Simulation summary

[DFT (r2SCAN)] TaSiSe2 [P6_3/mmc, #194]: elastic constant C33 = 192.4 GPa, elastic constant C44 = 17.11 GPa, Poisson's ratio (Hill average) = 0.277, longitudinal speed of sound in a polycrystal = 4.094 km/s, transverse speed of sound in a polycrystal = 2.275 km/s, elastic Debye temperature = 272.0 K
[DFT (PBEsol)] PtCuPS2 [Cmc2_1, #36]: energy of formation = -0.5 eV/atom
[B3PW91] C14H8Se2 [P2_1/c, #14], (100) in-plane biaxial strain of -1%: calculated smallest direct gap = 3.556 eV
[DFT (LDA)] CrRu4 [I4/m]: density of states within about 0.2 eV of the Fermi level = 1.230 states/eV per atom